Computed values

Within r2SCAN+rVV10, P-6m2 TaN(11-20) on Fm-3m Ag(111), fit 2 is found to have a work of separation of 2.34 J/m², a shortest distance across of 2.87 Å and a contact potential of 0.0838 eV.

Pnma SnS(100) on Fd-3m Si(110), fit 2 was studied in r2SCAN+rVV10, where its work of separation equals 0.923 J/m², its shortest distance across equals 2.17 Å and its interface dipole equals -0.902 eV.

cubic ScSe(100)/cubic NiO(100) was studied in r2SCAN+rVV10 (remark: this method failed a lab check: work of separation), where its work of separation equals 0.604 J/m².

orthorhombic CaTiO<sub>3</sub>(100)/cubic LaAlO<sub>3</sub>(110) was studied in r2SCAN+rVV10, where its work of separation equals 3.27 J/m², its shortest distance across equals 1.91 Å and its interface dipole equals -0.209 eV.

Within r2SCAN+rVV10, P63mc ZnO(11-20) on Pna21 MgGeN2(010) is found to have a work of separation of 3.42 J/m², a shortest distance across of 1.87 Å and an interface dipole of 0.395 eV.

Within r2SCAN+rVV10, trigonal CaI<sub>2</sub>(0001)/tetragonal Ga<sub>2</sub>Te<sub>5</sub>(100) is found to have a work of separation of 0.129 J/m², a shortest distance across of 3.90 Å and an interface dipole of -0.0928 eV.

Within r2SCAN+rVV10, hexagonal Ti(10-10)/orthorhombic HfTe<sub>5</sub>(010), lattice match 2 is found to have a work of separation of 2.44 J/m², a shortest distance across of 2.63 Å and a contact potential of -0.523 eV.

Within r2SCAN+rVV10, cubic Ac(111)/cubic LiCl(100), lattice match 2 (remark: this method failed a lab check: work of separation) is found to have a work of separation of 0.374 J/m².

Within r2SCAN+rVV10, Fm-3m Pt(110) on Cmc21 Ge2ON2(110) (remark: this method failed a lab check: work of separation) is found to have a work of separation of 2.17 J/m².

Within r2SCAN+rVV10, trigonal MgI<sub>2</sub>(0001)/monoclinic As<sub>2</sub>Te<sub>3</sub>(001) is found to have a work of separation of 0.213 J/m², a shortest distance across of 3.65 Å and an interface dipole of -0.194 eV.

hexagonal AlN(10-10)/TiO<sub>2</sub>(110) (P4<sub>2</sub>/mnm) was studied in r2SCAN+rVV10, where its work of separation equals 1.28 J/m², its shortest distance across equals 1.76 Å and its interface dipole equals -0.239 eV.

Within r2SCAN+rVV10, Fm-3m LiCl(100) on Fm-3m CaO(100) is found to have a work of separation of 0.344 J/m², a shortest distance across of 1.92 Å and an interface dipole of 0.995 eV.

Within r2SCAN+rVV10, tetragonal ZrO<sub>2</sub>(001)/hexagonal LaSeF(10-10) is found to have a work of separation of 1.09 J/m², a shortest distance across of 2.02 Å and an interface dipole of 0.585 eV.

Within r2SCAN+rVV10, monoclinic ScTaO<sub>4</sub>(110)/orthorhombic GdAlO<sub>3</sub>(100) is found to have a work of separation of 1.74 J/m², a shortest distance across of 2.12 Å and an interface dipole of 0.904 eV.

Within r2SCAN+rVV10, cubic NaF(100)/rhombohedral NaLuS<sub>2</sub>(0001) is found to have a work of separation of 0.412 J/m², a shortest distance across of 2.15 Å and an interface dipole of 0.839 eV.

tetragonal AgAlS<sub>2</sub>(101)/tetragonal ZnIn<sub>2</sub>Se<sub>4</sub>(100) was studied in r2SCAN+rVV10, where its work of separation equals 0.595 J/m², its shortest distance across equals 2.36 Å and its interface dipole equals 0.275 eV.